Crystal; System; Functional; Shortest Cu-Si distance from the solute [Å]; Bader charge of the Cu solute [e]; Hirshfeld magnetic moment of the Cu solute [μB]; Voronoi volume of the Cu solute [Å³]
interstitial Cu at the Σ7 (321)[-111] symmetric tilt grain boundary in diamond-cubic Si; most stable site, charge 0, one solute atom per 1.66 nm²; DFT-r2SCAN; 2.32; -0.01; 0.13; 20.4